Calculated properties

r2SCAN gives a neutral C vacancy (next to 1 Nb and 5 Ta) in Ta3NbV2C6 (space group P4mm) (48-atom cell) an avg. 1NN radial relaxation around the defect (+ outward, − inward) of 0.049 Å and a largest host-atom relaxation distance of 0.112 Å.